Calculated properties

Mn2Pd9Ag (P4/mmm) by r2SCAN => K0 161 GPa